pristine Cu(110), Cl atom (bonded to 2 Cu of the surface) of the adsorbed product of the step MoCl5 → MoCl4* + Cl*, coverage = 0.93/nm2 by r2SCAN+rVV10 (remark: the product may have lower forms) -> chlorine–copper bond distance to the surface 2.23 Å, vertical distance above the highest heavy atom of the adsorbate-free surface 1.9 Å